Calculated properties

* rock-salt indium monotelluride(100): RPBE (remark: relaxed again to a volume 9% larger than its try's) RPBE adsorption energy of CO -0.02 eV, RPBE adsorption energy of COOH 0.44 eV, difference in adsorption energies ΔΔE_ads(CO − COOH) at the RPBE level -0.46 eV
* ullmannite-type PdSbTe(100): RPBE RPBE adsorption energy of CO -0.19 eV, RPBE adsorption energy of COOH 0.24 eV, difference in adsorption energies ΔΔE_ads(CO − COOH) at the RPBE level -0.43 eV